{"formula": "Ca/Ti co-substituted wurtzite GaN with cation-site fractions of 16.7% Ca and 16.7% Ti", "case": "single-domain (0001) epitaxial film, 0% biaxial strain, alloy modeled by one Ga₃₂Ca₈Ti₈N₄₈ SQS", "xc": "GGA-PBEsol", "remark": "the same calculation in r2SCAN+rVV10 missed its lab check", "piezoelectric modulus d33,f of a laterally clamped film along the surface normal [pm/V]": 5.06}
{"formula": "one Sr atom on free-standing monolayer 1T-SnS2 with two S vacancies, one in each face and as close as they can be", "xc": "RPBE on r2SCAN+rVV10 geometries", "remark": "the same calculation in r2SCAN+rVV10 missed its lab check; may not be converged", "energy at the penetration transition state, referenced to the free atom [eV]": -2.10, "energy of the penetration transition state referenced to the adatom on the pristine sheet [eV]": 1.01}
{"formula": "initially bare TiN(100), after adsorbing 2.8 H per nm²", "case": "0.71 nm² cell", "xc": "r2SCAN+rVV10", "q_Ti from Bader analysis before modification, averaged over surface Ti that will bond to 1 added H [e]": 1.84, "q_Ti from Bader analysis, averaged over surface Ti with 1 bonded added H, after modification [e]": 1.91, "mean Ti–N back-bond length before modification, for back bonds that stay intact, surface Ti bonded to 1 of the added H [Å]": 2.092, "mean bond distance from surface Ti carrying 1 added H to its back-bonded N neighbors, intact bonds, after modification [Å]": 2.148}
{"formula": "gas-phase reaction e + Ru(C₂H₄)(CO) → C₂H₄⁺ + Ru(CO) + 2e", "xc": "CCSD(T)//ωB97X-D3(BJ)", "remark": "not checked against measurements; some of this molecule's thresholds have a large triples correction; a ground state's spin is unsure", "reaction threshold energy from thermochemistry at 0 K [eV]": 12.11}